{"formula": "cadmium tin antimonide (CdSnSb2)", "sg": "R3m, #160", "case": "-0.75% uniaxial strain along [1-100]", "xc": "LDA", "calculated band gap [eV]": 0.00}